CHGNet 0.3.0 (machine-learned potential) gives cubic perovskite BaRuO3 (Pm-3m) a longitudinal speed of sound in a polycrystal of 5.975 km/s, a transverse speed of sound in a polycrystal of 2.805 km/s and an elastic Debye temperature of 395.9 K.
PBE predicts that TiGe (F-43m) (on the lattice of PbGe) has a longitudinal speed of sound in a polycrystal of 2.953 km/s, a transverse speed of sound in a polycrystal of 1.755 km/s and an elastic Debye temperature of 179.9 K.
Measurements on PbS (Fm-3m) find a longitudinal speed of sound of 3460 m/s (NaCl type), a transverse speed of sound of 1900 m/s (300 K, ultrasonic pulse-echo) and a Debye temperature of 227 K (cubic, single crystal). PET-MAD-S 1.6 (machine-learned potential) gives rock-salt lead sulphide a longitudinal speed of sound in a polycrystal of 3.548 km/s, a transverse speed of sound in a polycrystal of 1.927 km/s and an elastic Debye temperature of 213.9 K.
PET-MAD-S 1.6 (machine-learned potential) gives LiRhIn2 (Fm-3m, no. 225) a longitudinal speed of sound in a polycrystal of 4.200 km/s, a transverse speed of sound in a polycrystal of 2.163 km/s and an elastic Debye temperature of 281.3 K.